DFT results

GaScY [Pnma], (0 0 1) surface, 8.2 Å film by r2SCAN+SOC => work function 2.81 eV
AgNiPt$_4$ [P4/mmm], (1 0 1) surface, 8.0 Å film by r2SCAN meta-GGA => net spin moment 0.34 μB per atom
Ni$_2$Si$_3$ [P6$_3$/mmc] by GGA-PBEsol => N(E) within ~0.4 eV of E$_F$ 0.277 states/eV per atom
Fe4Co6Ni5Pd [P1] by EAM (force field) => Hill-averaged shear modulus G$_H$ 54.95 GPa, Hill-averaged Young's modulus 147.7 GPa, highest Gamma-point phonon wavenumber of the calculated cell 306.5 cm^-1, ν (Hill average) 0.344, longitudinal acoustic velocity (polycrystalline average) 5.101 km s⁻¹, aggregate shear-wave velocity V$_S$ 2.489 km s⁻¹